Simulation summary

formula	space group	method	result
Ca2Ag9In	R-3m	r²SCAN	smallest silver–silver separation d$_{min}$ 2.77 angstrom; minimum calcium–silver bond distance d$_{min}$ 3.14 angstrom; minimum silver–indium bond distance d$_{min}$ 3.23 angstrom
tetragonal Mg$_{2}$Hf$_{2}$Zr	I4/mmm, No. 139	r²SCAN	imaginary dielectric function ε$_{2}$ (interband only) at 3 eV 13; imaginary dielectric function ε$_{2}$ (interband only) at 5 eV 5.1
tetragonal TaCrPt$_{14}$	P4/mmm, No. 123	r²SCAN	DOS(E$_{F}$) 0.97 per eV per atom
GaNb3O9	Pmc21	r2SCAN shifted to the HSE06 gap	direct absorption onset at α = 1 μm⁻¹ 4.29 eV; calculated E$_{onset}$ − E$_{g}$ 0.24 eV; direct absorption onset at α = 10 μm⁻¹ 4.62 eV; coefficient of direct absorption for 589 nm light 0.00 per μm; photovoltaic efficiency limit of a 0.5 μm film from direct optical transitions 0.0 %